Simulation summary

We ran HSE06+BSE on CsMgAuS<sub>2</sub> [Cmme] and found that its n<sub>BSE</sub>(589 nm) is 2.402.